Relaxed structures from a DFT study of an adlayer of Al(CH3) on Al/Cu-terminated θ-CuAl2(101)

They can include metastable forms and reference structures, such as a clean host or a free molecule. Learned potentials proposed many of the starting structures, and made any amorphous part.

A slab (Al62C14Cu24H42), relaxed in rev-vdW-DF2 with the first 30 atoms held:
142
Lattice="12.0884 0 0 -3.0221 11.6434 0 0 0 25" pbc="T T F"
Al 3.979 2.763 6
Al 10.023 2.763 6
Al 0.957 6.644 6
Al 7.001 6.644 6
Al -2.065 10.525 6
Al 3.979 10.525 6
Cu 0 1.254 6.348
Cu 6.044 1.254 6.348
Cu 3.022 5.135 6.348
Cu 9.066 5.135 6.348
Cu 0 9.016 6.348
Cu 6.044 9.016 6.348
Al 0.957 3.626 6.696
Al 7.001 3.626 6.696
Al 3.979 7.507 6.696
Al 10.023 7.507 6.696
Al 0.957 11.388 6.696
Al 7.001 11.388 6.696
Al 2.065 1.235 7.896
Al 8.11 1.235 7.896
Al -0.957 5.116 7.896
Al 5.088 5.116 7.896
Al 2.065 8.997 7.896
Al 8.11 8.997 7.896
Cu 3.022 3.607 8.244
Cu 9.066 3.607 8.244
Cu 0 7.488 8.244
Cu 6.044 7.488 8.244
Cu 3.022 11.369 8.244
Cu 9.066 11.369 8.244
Al 5.082 2.121 8.583
Al 11.126 2.121 8.583
Al 2.012 5.938 8.58
Al 8.056 5.938 8.58
Al -0.953 9.841 8.574
Al 5.091 9.841 8.574
Al 3.936 7.448 9.732
Al 9.981 7.447 9.732
Al 0.925 11.367 9.709
Al 6.969 11.367 9.709
Al 0.931 3.601 9.839
Al 6.976 3.601 9.839
Cu 3.018 9.802 10.048
Cu 9.063 9.802 10.048
Cu 3.011 2.087 10.182
Cu 9.056 2.087 10.182
Cu -0.028 5.921 10.231
Cu 6.016 5.922 10.23
Al 1.004 8.27 10.436
Al 7.049 8.27 10.435
Al 0.925 0.587 10.465
Al 6.969 0.587 10.465
Al 3.964 4.424 10.577
Al 10.009 4.424 10.577
Al -1.02 9.834 11.607
Al 5.024 9.834 11.604
Al 5.067 1.999 11.819
Al 11.111 1.999 11.819
Al 2.037 5.943 11.851
Al 8.082 5.942 11.851
Cu 2.989 0.436 12.027
Cu 9.033 0.435 12.027
Cu 2.961 8.375 12.04
Cu 9.005 8.374 12.039
Al 2.001 10.706 12.15
Al 8.047 10.707 12.151
Cu -0.064 4.408 12.26
Cu 5.979 4.408 12.258
Al -1.072 6.894 12.272
Al 4.971 6.893 12.272
Al 2.046 2.866 12.368
Al 8.092 2.868 12.368
Al 0.955 0.384 13.402
Al 6.998 0.387 13.398
Al 0.79 8.545 13.357
Al 6.834 8.543 13.353
Al 3.761 4.455 13.695
Al 9.806 4.455 13.697
Al 3.675 1.486 14.128
Al 9.719 1.485 14.129
Al 0.078 2.902 14.223
Al 6.124 2.905 14.222
Al 0.506 5.908 14.209
Al 6.549 5.905 14.209
Al 3.113 7.185 14.151
Al 9.158 7.185 14.151
H -2.51 10.14 15.04
H 3.533 10.139 15.034
C 0.478 9.369 15.134
C 6.522 9.37 15.128
H -0.415 9.997 15.081
H 5.63 10 15.075
C -2.439 11.224 15.191
C 3.604 11.223 15.186
H 1.336 10.008 15.369
H 7.381 10.007 15.363
H 2.633 11.57 15.56
H 8.678 11.571 15.564
C 3.548 4.502 15.717
C 9.592 4.504 15.719
H 0.354 8.647 15.949
H 6.396 8.65 15.945
H 2.578 4.942 15.978
H 8.621 4.944 15.979
C 3.399 7.824 16.013
C 9.443 7.824 16.012
H -1.689 11.425 15.965
H 4.355 11.422 15.961
C 3.509 1.089 16.073
C 9.551 1.088 16.073
H 3.557 3.483 16.121
H 9.6 3.485 16.123
H -1.708 8.387 16.081
H 4.335 8.39 16.081
C 0.427 2.813 16.184
C 6.471 2.814 16.185
H 4.32 5.073 16.238
H 10.364 5.075 16.241
C 0.424 6.123 16.195
C 6.468 6.126 16.194
H 3.463 0.008 16.252
H 9.507 0.008 16.255
H 2.584 8.492 16.318
H 8.629 8.495 16.314
H 2.596 1.538 16.48
H 8.638 1.538 16.48
H 0.479 1.761 16.488
H 6.523 1.761 16.486
H 1.37 3.3 16.456
H 7.412 3.301 16.459
H -0.472 6.695 16.461
H 1.289 6.701 16.541
H 5.571 6.697 16.458
H 7.332 6.706 16.537
H 4.36 1.491 16.635
H 10.402 1.493 16.635
H -0.386 3.29 16.745
H 5.656 3.288 16.745
H 0.408 5.181 16.749
H 3.441 6.988 16.723
H 9.482 6.99 16.724
H 6.453 5.186 16.751

A slab (Al63C15Cu24H45), relaxed in rev-vdW-DF2 with the first 30 atoms held:
147
Lattice="12.0884 0 0 -3.0221 11.6434 0 0 0 25" pbc="T T F"
Al 3.979 2.763 6
Al 10.023 2.763 6
Al 0.957 6.644 6
Al 7.001 6.644 6
Al -2.065 10.525 6
Al 3.979 10.525 6
Cu 0 1.254 6.348
Cu 6.044 1.254 6.348
Cu 3.022 5.135 6.348
Cu 9.066 5.135 6.348
Cu 0 9.016 6.348
Cu 6.044 9.016 6.348
Al 0.957 3.626 6.696
Al 7.001 3.626 6.696
Al 3.979 7.507 6.696
Al 10.023 7.507 6.696
Al 0.957 11.388 6.696
Al 7.001 11.388 6.696
Al 2.065 1.235 7.896
Al 8.11 1.235 7.896
Al -0.957 5.116 7.896
Al 5.088 5.116 7.896
Al 2.065 8.997 7.896
Al 8.11 8.997 7.896
Cu 3.022 3.607 8.244
Cu 9.066 3.607 8.244
Cu 0 7.488 8.244
Cu 6.044 7.488 8.244
Cu 3.022 11.369 8.244
Cu 9.066 11.369 8.244
Al 5.076 2.081 8.571
Al 11.079 2.098 8.579
Al 2.054 5.974 8.559
Al 8.096 5.96 8.579
Al -0.991 9.823 8.571
Al 5.071 9.873 8.566
Al 0.914 3.616 9.734
Al 3.967 7.487 9.716
Al 0.922 11.356 9.688
Al 7.008 3.564 9.768
Al 9.98 7.458 9.761
Al 6.968 11.375 9.755
Cu 2.987 2.057 10.127
Cu 9.07 2.041 10.245
Cu 0.013 5.932 10.158
Cu 6.086 5.927 10.166
Cu 3.011 9.816 10.164
Cu 9 9.787 10.155
Al 0.851 0.628 10.409
Al 4.011 4.381 10.427
Al 1.083 8.236 10.425
Al 6.989 0.59 10.509
Al 10.01 4.43 10.504
Al 7.043 8.238 10.5
Al -0.983 9.829 11.468
Al 5.062 9.781 11.502
Al 2.14 5.932 11.674
Al 11.003 2.034 11.871
Al 4.892 2.086 11.879
Al 8.039 6.037 11.893
Cu 2.907 0.428 11.959
Cu 5.988 4.318 12.069
Al 1.974 2.941 12.199
Cu -0.011 4.475 12.17
Al 4.87 6.557 12.174
Al -1.056 6.784 12.205
Al 2.049 10.906 12.151
Cu 8.966 0.456 12.31
Al 8.012 3.005 12.304
Cu 3.068 8.302 12.338
Cu 9.157 8.321 12.31
Al 7.681 10.311 12.283
Al 0.747 0.439 13.151
Al 0.766 8.58 13.165
Al 9.882 4.549 13.409
Al 6.813 0.778 13.533
Al 3.926 4.264 13.479
Al 0.85 5.981 14.004
Al 3.21 1.596 14.088
Al 0.106 2.981 14.143
Al 6.605 5.475 14.144
Al 7.453 8.16 14.06
Al 9.512 1.97 14.236
H 0.415 10.618 14.197
Al 5.818 10.472 14.333
Al 4.787 7.921 14.363
Al 3.119 9.962 14.357
Al -1.544 8.178 14.525
C -0.062 9.753 14.685
H -1.05 10.193 14.903
H 8.998 10.335 14.965
C -2.875 11.413 14.956
H 9.178 6.288 15.146
H 11.286 0.27 15.191
C 9.79 5.378 15.205
C 6.285 1.476 15.318
H 6.414 2.561 15.389
H 5.23 1.246 15.486
C 3.791 4.233 15.465
H -1.301 5.66 15.556
H 0.423 9.571 15.644
H 2.799 3.872 15.75
H -2.18 11.642 15.775
H 4.525 3.527 15.869
H 3.952 5.202 15.939
C 3 1.206 16.039
H 9.335 4.773 15.993
C 6.843 4.933 16.047
C 1.133 6.223 15.956
H 6.824 0.991 16.139
C 0.251 3.159 16.127
H 7.468 4.033 16.092
H 1.391 7.279 16.117
C 7.701 8.184 16.073
H 3.11 0.133 16.238
C 9.41 2.139 16.223
H 1.961 5.613 16.326
C 4.4 7.462 16.275
C 2.602 10.08 16.289
C 6.019 10.772 16.31
H 2.006 1.508 16.381
H 3.373 7.124 16.433
H 8.096 9.142 16.43
H 9.738 3.137 16.52
H 1.238 3.479 16.474
H -0.482 3.88 16.505
H 8.336 7.393 16.472
C -1.434 8.149 16.539
H 6.712 8.053 16.523
H 1.894 10.897 16.474
H 8.393 1.996 16.599
H 0.027 2.186 16.584
H 5.909 4.714 16.57
H 7.361 5.723 16.602
H 0.258 6.003 16.576
H 7.037 11.011 16.637
H 10.064 1.425 16.733
H 3.728 1.745 16.658
H 5.086 6.692 16.65
H 2.176 9.149 16.688
H 5.343 11.543 16.69
H -0.379 8.158 16.837
H 5.742 9.827 16.789
H 4.54 8.357 16.894
H -1.881 9.083 16.916
H 3.507 10.296 16.871
H 10.172 7.311 17.05

A slab (Al63C15Cu24H45), relaxed in rev-vdW-DF2 with the first 30 atoms held:
147
Lattice="12.0884 0 0 -3.0221 11.6434 0 0 0 25" pbc="T T F"
Al 3.979 2.763 6
Al 10.023 2.763 6
Al 0.957 6.644 6
Al 7.001 6.644 6
Al -2.065 10.525 6
Al 3.979 10.525 6
Cu 0 1.254 6.348
Cu 6.044 1.254 6.348
Cu 3.022 5.135 6.348
Cu 9.066 5.135 6.348
Cu 0 9.016 6.348
Cu 6.044 9.016 6.348
Al 0.957 3.626 6.696
Al 7.001 3.626 6.696
Al 3.979 7.507 6.696
Al 10.023 7.507 6.696
Al 0.957 11.388 6.696
Al 7.001 11.388 6.696
Al 2.065 1.235 7.896
Al 8.11 1.235 7.896
Al -0.957 5.116 7.896
Al 5.088 5.116 7.896
Al 2.065 8.997 7.896
Al 8.11 8.997 7.896
Cu 3.022 3.607 8.244
Cu 9.066 3.607 8.244
Cu 0 7.488 8.244
Cu 6.044 7.488 8.244
Cu 3.022 11.369 8.244
Cu 9.066 11.369 8.244
Al 5.071 2.089 8.578
Al 11.091 2.099 8.57
Al 2.062 5.972 8.568
Al 8.079 5.957 8.585
Al -0.989 9.83 8.581
Al 5.081 9.867 8.563
Al 0.915 3.603 9.727
Al 3.987 7.465 9.739
Al 0.912 11.367 9.684
Al 6.961 11.368 9.745
Al 6.983 3.577 9.755
Al 9.978 7.453 9.779
Cu 2.973 2.068 10.134
Cu 0.007 5.911 10.146
Cu 3.029 9.827 10.127
Cu 9.012 9.791 10.149
Cu 9.069 2.055 10.224
Cu 6.05 5.942 10.198
Al 0.857 0.616 10.407
Al 3.97 4.425 10.447
Al 6.993 0.583 10.495
Al 10.027 4.421 10.516
Al 1.06 8.233 10.462
Al 7.032 8.263 10.478
Al -0.984 9.806 11.528
Al 5.063 9.794 11.61
Al 11.029 2.066 11.843
Al 2.129 5.901 11.751
Al 8.054 6.01 11.835
Al 4.855 2.093 11.876
Cu 2.892 0.429 11.968
Cu 5.929 4.318 12.047
Cu 3.086 8.312 12.08
Al 1.988 10.849 12.129
Cu 8.989 0.512 12.236
Al 2.013 2.989 12.225
Cu -0.007 4.474 12.209
Al -1.009 6.782 12.213
Al 7.98 3.03 12.278
Cu 9.167 8.287 12.251
Al 7.711 10.311 12.267
Al 5.192 6.839 12.375
Al 0.731 0.439 13.144
Al 0.879 8.428 13.257
Al 6.792 0.723 13.426
Al 9.88 4.542 13.406
Al 3.956 4.301 13.575
Al 7.227 8.06 13.801
Al 3.17 1.562 14.118
Al 6.708 5.26 14.129
Al 3.148 6.94 14.14
Al 9.477 1.956 14.211
Al 0.103 2.942 14.164
Al 0.65 5.904 14.232
Al 3.301 9.809 14.193
Al 5.869 10.562 14.24
H 0.599 10.486 14.282
Al -1.593 8.179 14.449
C -0.011 9.664 14.686
H -0.983 10.186 14.748
H 8.948 10.256 14.887
C -2.902 11.331 14.916
H 11.273 0.204 15.178
C 6.245 1.392 15.213
C 9.687 5.307 15.223
H 9.134 6.25 15.159
H 6.365 2.477 15.297
H 5.187 1.154 15.36
C 3.727 4.063 15.569
H 2.723 3.663 15.744
H 10.647 5.522 15.699
H 0.324 9.46 15.705
H -2.196 11.513 15.738
C 7.416 8.073 15.8
H 9.128 4.668 15.908
C 4.033 7.273 15.905
H 6.768 0.899 16.041
H 4.449 3.346 15.976
H 4.878 6.584 16.006
H 4.434 8.286 16.003
C 2.984 1.07 16.054
C 6.763 4.856 16.085
C 2.664 9.98 16.101
C 9.334 2.089 16.201
C 0.198 2.991 16.16
H 3.808 4.978 16.162
C 0.848 6.05 16.236
H 8.054 7.274 16.175
H 7.831 9.014 16.176
C 5.97 10.704 16.245
H 1.99 10.835 16.222
H 0.043 11.63 16.199
H 7.271 3.897 16.253
H 6.433 7.929 16.258
H 2.006 1.384 16.434
H -0.019 1.986 16.547
H 9.648 3.08 16.533
H 5.771 4.777 16.535
H 1.092 7.101 16.452
C -1.687 8.198 16.46
H 2.158 9.079 16.471
H 8.31 1.927 16.551
H 1.169 3.306 16.554
H -0.556 3.674 16.564
H 1.702 5.446 16.569
H 7.315 5.623 16.636
H 6.979 10.907 16.625
H 5.293 11.474 16.624
H 9.981 1.365 16.708
H 3.74 1.554 16.683
H 3.341 7.111 16.744
H 5.651 9.744 16.668
H -2.095 9.172 16.777
H 3.53 10.151 16.753
H -0.014 5.778 16.857
H 9.813 7.412 16.941
H -0.666 8.134 16.856

A slab (Al63C15Cu24H45), relaxed in rev-vdW-DF2 with the first 30 atoms held:
147
Lattice="12.0884 0 0 -3.0221 11.6434 0 0 0 25" pbc="T T F"
Al 3.979 2.763 6
Al 10.023 2.763 6
Al 0.957 6.644 6
Al 7.001 6.644 6
Al -2.065 10.525 6
Al 3.979 10.525 6
Cu 0 1.254 6.348
Cu 6.044 1.254 6.348
Cu 3.022 5.135 6.348
Cu 9.066 5.135 6.348
Cu 0 9.016 6.348
Cu 6.044 9.016 6.348
Al 0.957 3.626 6.696
Al 7.001 3.626 6.696
Al 3.979 7.507 6.696
Al 10.023 7.507 6.696
Al 0.957 11.388 6.696
Al 7.001 11.388 6.696
Al 2.065 1.235 7.896
Al 8.11 1.235 7.896
Al -0.957 5.116 7.896
Al 5.088 5.116 7.896
Al 2.065 8.997 7.896
Al 8.11 8.997 7.896
Cu 3.022 3.607 8.244
Cu 9.066 3.607 8.244
Cu 0 7.488 8.244
Cu 6.044 7.488 8.244
Cu 3.022 11.369 8.244
Cu 9.066 11.369 8.244
Al 5.076 2.082 8.571
Al 11.079 2.099 8.579
Al 2.054 5.975 8.559
Al 8.097 5.961 8.579
Al -0.991 9.824 8.571
Al 5.071 9.874 8.567
Al 0.913 3.619 9.734
Al 3.966 7.49 9.716
Al 0.922 11.358 9.688
Al 7.007 3.566 9.769
Al 9.979 7.46 9.762
Al 6.967 11.377 9.756
Cu 2.986 2.058 10.127
Cu 9.07 2.043 10.246
Cu 0.013 5.935 10.158
Cu 6.086 5.929 10.165
Cu 3.01 9.818 10.165
Cu 8.999 9.788 10.155
Al 0.85 0.631 10.41
Al 4.012 4.383 10.426
Al 1.081 8.24 10.426
Al 6.989 0.593 10.509
Al 10.009 4.434 10.504
Al 7.042 8.242 10.501
Al -0.986 9.835 11.468
Al 5.061 9.784 11.504
Al 2.142 5.934 11.668
Al 11.002 2.038 11.872
Al 4.892 2.091 11.879
Al 8.039 6.041 11.891
Cu 2.906 0.431 11.961
Cu 5.987 4.323 12.069
Al 1.972 2.946 12.199
Cu -0.012 4.482 12.171
Al 4.873 6.564 12.175
Al -1.054 6.79 12.207
Al 2.05 10.912 12.152
Cu 8.964 0.461 12.311
Al 8.01 3.009 12.305
Cu 3.064 8.304 12.344
Cu 9.155 8.324 12.311
Al 7.681 10.317 12.283
Al 0.746 0.446 13.152
Al 0.762 8.591 13.166
Al 9.881 4.553 13.408
Al 6.812 0.785 13.536
Al 3.925 4.27 13.476
Al 0.858 5.99 14
Al 3.208 1.604 14.088
Al 0.105 2.989 14.143
Al 6.603 5.48 14.144
Al 7.45 8.165 14.059
Al 9.511 1.976 14.237
H 0.416 10.627 14.201
Al 5.817 10.478 14.334
Al 4.784 7.927 14.366
Al 3.118 9.969 14.359
Al -1.548 8.189 14.526
C -0.063 9.763 14.687
H -1.051 10.203 14.903
H 8.994 10.345 14.97
C -2.876 11.423 14.958
H 9.175 6.298 15.139
H 11.285 0.281 15.193
C 9.791 5.391 15.201
C 6.282 1.484 15.319
H 6.409 2.569 15.389
H 5.226 1.253 15.487
C 3.787 4.246 15.462
H -1.299 5.679 15.544
H 0.42 9.579 15.647
H 2.794 3.889 15.747
H 0.842 0.008 15.777
H 4.519 3.539 15.868
H 3.951 5.216 15.933
C 2.997 1.219 16.041
H 9.344 4.789 15.996
C 6.844 4.939 16.047
C 1.134 6.238 15.953
H 6.821 1.001 16.143
C 0.248 3.174 16.127
H 7.474 4.042 16.091
H 1.391 7.295 16.111
C 7.699 8.192 16.071
H 3.104 0.146 16.242
C 9.407 2.151 16.224
H 1.962 5.63 16.326
C 4.401 7.471 16.281
C 2.6 10.09 16.291
C 6.018 10.783 16.311
H 2.003 1.523 16.382
H 3.373 7.136 16.442
H 8.094 9.149 16.428
H 9.734 3.15 16.518
H 1.234 3.496 16.474
H -0.486 3.895 16.502
H 8.334 7.401 16.47
H 6.711 8.06 16.522
C -1.437 8.161 16.54
H 1.893 10.906 16.475
H 8.391 2.007 16.601
H 0.024 2.202 16.587
H 5.911 4.713 16.569
H 7.356 5.731 16.603
H 0.257 6.018 16.57
H 7.036 11.023 16.637
H 10.062 1.439 16.736
H 3.726 1.757 16.659
H 5.085 6.7 16.655
H 2.175 9.159 16.692
H 5.342 11.554 16.689
H -0.382 8.168 16.837
H 5.743 9.838 16.792
H 4.545 8.366 16.897
H -1.883 9.095 16.918
H 3.506 10.306 16.872
H 10.168 7.322 17.05

A slab (Al64C16Cu24H48), relaxed in rev-vdW-DF2 with the first 30 atoms held:
152
Lattice="12.0884 0 0 -3.0221 11.6434 0 0 0 25" pbc="T T F"
Al 3.979 2.763 6
Al 10.023 2.763 6
Al 0.957 6.644 6
Al 7.001 6.644 6
Al -2.065 10.525 6
Al 3.979 10.525 6
Cu 0 1.254 6.348
Cu 6.044 1.254 6.348
Cu 3.022 5.135 6.348
Cu 9.066 5.135 6.348
Cu 0 9.016 6.348
Cu 6.044 9.016 6.348
Al 0.957 3.626 6.696
Al 7.001 3.626 6.696
Al 3.979 7.507 6.696
Al 10.023 7.507 6.696
Al 0.957 11.388 6.696
Al 7.001 11.388 6.696
Al 2.065 1.235 7.896
Al 8.11 1.235 7.896
Al -0.957 5.116 7.896
Al 5.088 5.116 7.896
Al 2.065 8.997 7.896
Al 8.11 8.997 7.896
Cu 3.022 3.607 8.244
Cu 9.066 3.607 8.244
Cu 0 7.488 8.244
Cu 6.044 7.488 8.244
Cu 3.022 11.369 8.244
Cu 9.066 11.369 8.244
Al 5.065 2.093 8.577
Al 11.109 2.062 8.559
Al 2.094 5.993 8.572
Al 8.06 5.958 8.577
Al -0.997 9.846 8.595
Al 5.033 9.831 8.573
Al 0.965 3.547 9.669
Al 9.979 7.503 9.742
Al 6.955 11.351 9.693
Al 6.958 3.578 9.801
Al 0.958 11.349 9.764
Al 3.982 7.467 9.893
Cu 9.003 2.026 10.103
Cu -0.004 5.972 10.073
Cu 3.051 2.06 10.198
Cu 6.002 5.936 10.2
Cu 3.011 9.784 10.162
Cu 9.024 9.806 10.174
Al 0.989 0.515 10.418
Al 9.99 4.497 10.382
Al 6.918 0.565 10.537
Al 4.079 4.346 10.52
Al 0.934 8.382 10.507
Al 6.897 8.36 10.524
Al 11.038 2.087 11.53
Al 2.071 5.916 11.513
Al 8.071 5.941 11.622
Cu 0.011 4.305 11.848
Al -1.073 9.847 11.83
Al 4.966 9.918 11.795
Al 5.01 2.04 11.986
Cu 2.938 0.461 12.085
Cu 9.019 0.572 12.163
Cu 6.142 4.355 12.202
Al -1.011 6.914 12.151
Cu 9.002 8.265 12.242
Al 7.847 10.637 12.161
Al 8.036 2.782 12.295
Al 2.195 3.256 12.325
Cu 2.93 8.187 12.257
Al 1.933 10.605 12.281
Al 4.946 6.553 12.531
Al 10.006 4.442 13.118
Al 0.708 0.856 13.184
Al 6.907 0.415 13.442
Al 6.808 8.345 13.38
Al 0.772 8.337 13.537
Al 4.386 4.203 13.926
Al 0.416 5.53 13.882
Al 9.366 9.871 14.143
Al 3.311 1.667 14.154
Al 9.084 6.718 14.234
Al 4.323 8.977 14.179
Al 10.305 0.515 14.277
Al 7.498 4.612 14.34
Al 2.844 6.488 14.311
H 0.395 2.717 14.544
C -0.247 1.893 14.903
H -0.117 10.211 15.128
H 8.15 2.239 15.172
H 10.919 2.452 15.174
C 0.588 9.376 15.236
C 6.231 0.674 15.303
H 5.888 1.709 15.42
H 1.575 9.824 15.409
H 5.374 0.005 15.47
H -1.236 7.585 15.541
C 8.098 3.216 15.669
H 0.171 1.516 15.845
C 4.801 4.233 15.911
H 9.12 3.481 15.981
C 9.761 0.061 16.128
H 6.96 0.476 16.097
C 2.962 1.454 16.097
C 10.143 6.923 16.063
H 0.327 8.803 16.138
C 4.117 9.279 16.127
C -2.588 10.049 16.122
H 5.302 5.178 16.189
H 2.528 0.47 16.327
H 5.423 3.399 16.26
H -1.404 5.991 16.286
C 2.613 6.544 16.312
H 6.551 10.634 16.265
H 8.864 0.614 16.434
H 2.261 2.232 16.44
H 3.072 9.391 16.435
H 4.662 10.177 16.433
H -2.518 11.116 16.375
H 3.859 4.193 16.477
H -1.695 9.564 16.529
H 7.485 3.106 16.575
H 2.104 5.604 16.582
H 1.961 7.376 16.613
H 8.615 9.647 16.627
H 3.889 1.555 16.676
Al 8.085 6.326 16.651
H 4.535 8.428 16.672
H 6.69 8.566 16.691
H 10.569 0.347 16.816
H 3.548 6.607 16.884
H 9.974 7.468 17.012
H -0.006 4.091 17.128
C 6.998 7.783 17.394
H 9.513 4.474 17.828
H 6.083 7.359 17.842
H -0.588 2.657 18.016
C -0.067 3.623 18.126
C 8.674 5.126 18.124
H 7.559 8.259 18.217
H 0.973 3.39 18.422
H 7.89 4.482 18.548
H -0.071 7.046 18.471
H 8.979 5.831 18.921
Al -0.895 4.791 19.492
C -0.42 6.707 19.46
H -1.24 7.373 19.779
H 0.411 6.89 20.164
H 9.789 3.082 20.834
C 10.374 3.981 21.083
H 9.709 4.675 21.621
H -0.938 3.664 21.8

A slab (Al64C16Cu24H48), relaxed in rev-vdW-DF2 with the first 30 atoms held:
152
Lattice="12.0884 0 0 -3.0221 11.6434 0 0 0 25" pbc="T T F"
Al 3.979 2.763 6
Al 10.023 2.763 6
Al 0.957 6.644 6
Al 7.001 6.644 6
Al -2.065 10.525 6
Al 3.979 10.525 6
Cu 0 1.254 6.348
Cu 6.044 1.254 6.348
Cu 3.022 5.135 6.348
Cu 9.066 5.135 6.348
Cu 0 9.016 6.348
Cu 6.044 9.016 6.348
Al 0.957 3.626 6.696
Al 7.001 3.626 6.696
Al 3.979 7.507 6.696
Al 10.023 7.507 6.696
Al 0.957 11.388 6.696
Al 7.001 11.388 6.696
Al 2.065 1.235 7.896
Al 8.11 1.235 7.896
Al -0.957 5.116 7.896
Al 5.088 5.116 7.896
Al 2.065 8.997 7.896
Al 8.11 8.997 7.896
Cu 3.022 3.607 8.244
Cu 9.066 3.607 8.244
Cu 0 7.488 8.244
Cu 6.044 7.488 8.244
Cu 3.022 11.369 8.244
Cu 9.066 11.369 8.244
Al 5.099 2.105 8.569
Al 11.143 2.105 8.569
Al 2.056 5.977 8.595
Al 8.1 5.976 8.595
Al -1.005 9.836 8.586
Al 5.04 9.836 8.586
Al 0.935 11.36 9.695
Al 6.979 11.36 9.695
Al 0.95 3.589 9.79
Al 6.994 3.589 9.79
Al 3.996 7.469 9.871
Al 10.04 7.469 9.87
Cu 3.041 2.077 10.107
Cu 9.085 2.077 10.107
Cu -0.035 5.936 10.188
Cu 6.01 5.936 10.188
Cu 3.019 9.791 10.24
Cu 9.063 9.79 10.241
Al 0.999 0.533 10.364
Al 7.043 0.533 10.364
Al 0.937 8.333 10.45
Al 6.981 8.333 10.45
Al 3.979 4.461 10.516
Al 10.023 4.461 10.516
Al 5.062 2.117 11.61
Al 11.107 2.116 11.61
Al 2.026 5.916 11.652
Al 8.071 5.916 11.652
Al -1.054 9.879 11.892
Al 4.99 9.879 11.891
Cu 2.977 0.629 12.095
Cu 9.021 0.628 12.095
Cu 0.067 4.306 12.146
Cu 6.112 4.306 12.147
Cu 3.051 8.148 12.238
Cu 9.096 8.147 12.239
Al 1.71 10.597 12.189
Al 7.754 10.597 12.19
Al 2.235 3.008 12.327
Al 8.28 3.008 12.327
Al -0.908 6.557 12.587
Al 5.136 6.557 12.586
Al 0.749 0.564 13.021
Al 6.794 0.564 13.021
Al 0.807 8.336 13.369
Al 6.852 8.335 13.369
Al 4.214 4.202 13.801
Al 10.259 4.202 13.802
Al 3.326 9.768 14.103
Al 9.37 9.767 14.103
Al 4.308 0.986 14.18
Al 10.352 0.99 14.179
Al 1.329 4.727 14.281
Al 7.375 4.727 14.282
Al 3.076 6.728 14.315
Al 9.121 6.728 14.316
H 0.481 2.456 14.744
H 6.523 2.456 14.743
H 0.263 9.878 14.8
H 6.303 9.879 14.8
C 0.288 1.39 14.875
C 6.329 1.391 14.875
H 1.284 0.915 14.975
H 7.324 0.914 14.975
Al 0.077 6.86 15.433
Al 6.121 6.86 15.434
C 0.263 8.965 15.422
C 6.307 8.965 15.421
C 4.378 3.719 15.748
C 10.423 3.718 15.749
H -0.108 1.216 15.881
H 5.934 1.219 15.882
H -0.725 9.007 15.907
H 5.319 9.004 15.908
C 3.459 0.702 15.98
C 9.505 0.705 15.98
H 5.204 3.086 16.061
H 11.248 3.085 16.061
H 3.457 3.23 16.054
H 9.501 3.229 16.054
C 3.264 10.251 16.053
C 9.304 10.25 16.053
H 0.034 11.339 16.135
H 6.091 11.338 16.139
H 2.64 1.409 16.161
H 8.678 1.403 16.157
C 1.364 4.118 16.23
C 7.409 4.117 16.23
H 1.02 9.129 16.199
H 7.064 9.13 16.198
H 4.452 4.642 16.339
H 10.496 4.641 16.34
C 3.238 7.095 16.298
C 9.283 7.094 16.299
H 2.357 10.832 16.254
H 8.397 10.833 16.251
H -1.928 10.885 16.314
H 4.12 10.887 16.313
H 1.563 3.047 16.36
H 7.607 3.046 16.36
H 2.331 7.605 16.642
H 8.375 7.603 16.642
H 2.163 4.666 16.735
H 8.208 4.665 16.736
H -1.976 7.69 16.682
H 4.07 7.689 16.681
H 4.188 0.886 16.785
H 10.231 0.9 16.785
H 0.44 4.34 16.763
H 6.485 4.339 16.764
H 3.276 6.128 16.813
H 9.322 6.128 16.814
H 3.261 9.41 16.75
H 9.3 9.41 16.75
C 0.055 6.7 17.44
C 6.1 6.7 17.44
H -0.68 5.974 17.813
H 5.365 5.974 17.814
H 1.037 6.389 17.82
H 7.082 6.389 17.821
H -0.187 7.677 17.889
H 5.858 7.678 17.889
